## bare amorphous InGaZnO4, surface Ga atom (bonded to 5 O; 4.1 Å below the adsorbate-free surface's top heavy atom) beside reacted GaMe3 (split into C2H6Ga (on O) and CH3 (on Ga)), coverage 0.86 per nm²
r²SCAN ΔSCF on r²SCAN+rVV10 geometries results
remark: its lab check passed, but had no case like this; one small patch, and a learned potential made the glass; other products may be lower
Ga 2p3/2 CLS relative to the substrate component: 0.21 eV
initial-state term of ΔE$_B$(Ga 2p3/2) relative to the substrate line: 0.12 eV
final-state component of the Ga 2p3/2 CLS (referenced to the substrate line): 0.09 eV

## bare (010) β-Ga$_2$O$_3$, surface Ga atom (bonded to 3 O, and to O of the adsorbate; 0.2 Å below the adsorbate-free surface's top heavy atom) beside reacted acetylacetone (enol) (split into C5H7O2 (on Ga) and H (on O)), surface coverage 0.73 nm⁻²
HSE06 ΔSCF on r²SCAN+rVV10 geometries results
remark: its lab check passed, but had no case like this; the surface is metastable, as it has a lower form; other products may be lower
Ga 2p3/2 CLS relative to the substrate component: -0.15 eV